Calculated properties

We ran HSEsol on the (010) surface of Hg3Zn2Se2Te3 in Cm (4.3 Å film) and found that its computed direct gap E_g,dir is 2.362 eV. We ran PBEsol on the (11-20) surface of NaIBr2 in P63/mmc (6.9 Å film) and found that its computed direct gap E_g,dir is 1.519 eV. When the (110) facet of In2AlP3 in Cmc2_1 (4.0 Å thick film) is calculated with r2SCAN, the computed direct gap E_g,dir is 2.641 eV. When the (110) facet of RbAuC2 in P4/mmm (15.8 Å thick film) is calculated with PBEsol, the computed direct gap E_g,dir is 1.828 eV. When the (11-20) facet of BaSrSeTe in R3m (4.6 Å thick film) is calculated with HSE06, the computed direct gap E_g,dir is 3.079 eV. We ran HISS on the (010) facet of In3Ga2P2As3 in Cm (8.2 Å thick film) and found that its computed direct gap E_g,dir is 2.131 eV. We ran vdW-DF3-opt1 on the (010) facet of MgSn5Te6 in C2/m (13.2 Å thick film) and found that its computed direct gap E_g,dir is 0.666 eV. When the (010) facet of ordered Mg0.5Cd0.5S in Pmmn (10.6 Å thick film) is calculated with MS2, the computed direct gap E_g,dir is 1.885 eV.